Calculated properties

amorphous InGaZnO4 of low density (4.75 g/cm³), In atom (neighbours O at 2.05, 2.06, 2.07, 2.12 and 2.56 Å; nearest metal Ga at 3.07 Å; 2.69 Å from the defect) at interstitial H (charge 0; as H on metal; nearest metals Zn at 1.8 Å, Zn at 1.8 Å, In at 2.7 Å, Ga at 2.9 Å and In at 3.1 Å); LAK on r2SCAN geometries (remark: a learned potential made the glass; the structure isn't a minimum in HSE06; this form is never the stable one in HSE06); s-channel spin population in the atom's projector augmented-wave sphere -0.002 electrons; l = 1 projected spin population in the atom's PAW augmentation sphere -0.003 electrons; atomic d spin population ρ_d within the PAW radius 0.000 electrons